First-principles data

Q: What does r2SCAN+U give for SrCa$_7$Mn$_6$Al$_2$O$_{20}$ in No. 1?
A: The mean Bader charge (Sr) is 1.61 e, the mean Bader charge (Ca) is 1.59 e, the mean Bader charge (Mn) is 1.76 e, the mean Bader charge (Al) is 2.54 e and the mean Bader charge (O) is -1.42 e.